{"formula": "sulvanite-type Cu3TaSe4", "xc": "DFT-r2SCAN", "volume [Å³/atom]": 23}
{"formula": "MgPtGe", "sg": "Pnma", "xc": "DFT-r2SCAN", "volume [Å³/atom]": 19}